First-principles data

Q: What does r2SCAN + T-matrix and Boltzmann transport give for Si on Ga's site in ZnInGaO4 (space group R3m) (ordered model, charge +1, no free-carrier scattering, 1e20 defects/cm³) (remark: this method missed its lab check on dopants that give free carriers; the real, disordered material conducts heat much less well)?
A: The average defect scattering rate of 1 THz phonons from mass contrast alone is 0.033 ns⁻¹ and the average defect scattering rate of 1.5 THz phonons from mass contrast alone is 0.18 ns⁻¹.

Q: What does rev-vdW-DF2 give for the reaction MoH(Cp)* → MoH* + (Cp)* on Mo/Si-terminated tetragonal MoSi2(110) (remark: this method puts whole depositions too far uphill)?
A: The ΔrE for separately adsorbed species is 2.22 eV.

Q: What does r2SCAN-D4//ωB97X-D3(BJ) give for the HfCl3F···HF precursor complex on the gas-phase protolysis pathway to HfCl2F2 + HCl (S = 0) (remark: not checked against measurements)?
A: The relative enthalpy ΔH at 298 K (isolated reactants taken as zero) is -34.9 kJ mol⁻¹.

Task: estimate the result of a collision-limit estimate on CCSD(T)//PBE0-D3(BJ) for the gas-phase reaction HfCpH3 → HfCpH2 + H (remark: not checked against measurements).
Answer: upper limit of log10 k∞ (k∞ in s⁻¹) at 200 °C -19.8, upper limit of log10 k∞ (k∞ in s⁻¹) at 300 °C -13.4 and upper limit of log10 k∞ (k∞ in s⁻¹) at 400 °C -8.9

Q: What does rev-vdW-DF2 with HSE06 band edges give for Au on the Dy site in Dy2O3 (dysprosium(III) oxide) (space group No. 206) (24d site, coordinated by 6 O at 2.28 Å on average, elemental reservoirs) (remark: the guest's 4f shell is frozen; not checked against measurements)?
A: The formation energy ΔEf with the Fermi level at the center of the bandgap is 9.75 eV and the q minimizing the formation energy E_f(q) at EF = Eg/2 above the VBM is -2 e.

Task: estimate the PBEsol on HSE06 geometries result for a defect pair of a Cd substitutional on Ga and a P substitutional on N (Cd_Ga–P_N) in wurtzite gallium nitride (space group P63mc) (charge 0, spin 1/2, about Cs symmetry, nucleus: P with 3 Ga at 2.22 to 2.23 Å and 1 Cd at 2.42 Å, part of the defect and with the most spin).
Answer: net spin within the atom's Voronoi cell 0.398 electrons

Task: estimate the hybrid DFT (HSE06) result for an Ir substitutional on Ga (Ir_Ga) in β-gallium oxide (space group C2/m) (charge +2, spin 1, on the Ga site with 6 O at a mean 2.00 Å, about Cs symmetry, nucleus: O with 1 Ir at 1.91 Å and 2 Ga at 1.92 Å, 1.91 Å from the atom with the most spin).
Answer: principal component of A(¹⁷O) with the smallest absolute value -3.15 MHz, oxygen-17 hyperfine interaction tensor eigenvalue with the middle absolute value 7.17 MHz, largest-magnitude principal value of the ¹⁷O hyperfine tensor -33.6 MHz and core-polarization contribution to the ¹⁷O isotropic hyperfine coupling constant 13.5 MHz

Task: estimate the PBEsol on rescaled r2SCAN geometries result for a free-standing 0.62 nm thick (010) film of TiSi2 (space group Fddd) (with a the shortest axis and c the longest, 9 atomic layers, both faces Si-terminated and cut 0.72 Å above the next Ti layer, with 4.9 H atoms/nm² adsorbed in an ordered layer on the top face) (remark: not checked against measurements).
Answer: energy of adsorption per hydrogen atom from 1/2 H2, negative when bound, neglecting zero-point vibrations -0.47 eV

Task: estimate the TASK result for an ordinary As-As bond with an additional hydrogen atom close to the interface between an Al2O3 overlayer and As-terminated GaAs(001) (1.0 Å below the upper Al2O3/As-terminated GaAs(001) interface (interface 1), in the GaAs) (remark: one site in one model; one charge is only metastable; includes a wider rearrangement of the stack; the same calculation in HSE06 missed its lab check).
Answer: defect transition level (+1/0) above EV of GaAs -0.03 eV and defect transition level (+1/-1) above EV of GaAs -0.03 eV

Q: What does ωB97M-V/SMD//B3LYP-D4 give for the aqueous cleavage of the Ge-N bond of GeF3-NHGe(OH)3 (a cluster model of the oxidised surface of a nitride of Ge) by HCl (3 further explicit waters, etchant at 1 mol/L, its parts already together, associative path) (remark: this method missed its lab check; no saddle was found, so a constrained structure stands in for it)?
A: The electronic energy of the fifth transition state (Ge–N bond breaking) relative to the isolated reactants is -91.4 kJ mol⁻¹.

Task: estimate the ωB97M-V//ωB97X-D3(BJ) result for the gas-phase dissociative ionization e⁻ + NbF4(OiPr) → NbF4⁺ + OiPr + 2 e⁻ (remark: not checked against measurements).
Answer: thermochemical threshold Eth(0 K) 12.21 eV

Task: estimate the HSE06 ΔSCF on r2SCAN geometries result for a defect pair of an Al substitutional on Zr and a Cl substitutional on O (Al_Zr–Cl_O) in monoclinic zirconia (space group P21/c) (charge 0, on the O site with 3 Zr at 2.05 to 2.16 Å, atom: Zr with 6 O at 2.05 to 2.24 Å and 1 Cl at 2.50 Å, 2.5 Å from the defect) (remark: such values missed their lab check, which had only other elements).
Answer: Zr 3d binding energy shift with respect to the pristine bulk 0.05 eV